Calculated properties

With r2SCAN+rVV10 on rev-vdW-DF2 geometries, we obtain for an ordered monolayer of the thiol C11H25NS (R-SH → RS* + ½ H2, R = 11-aminoundecyl) on bare Ni(111) (3.85 molecules per nm², 1 per cell) (remark: not checked against measurements; uncertain by about 0.2 μB) a coating-induced spin moment change of the ferromagnetic slab of -0.2 μB per molecule.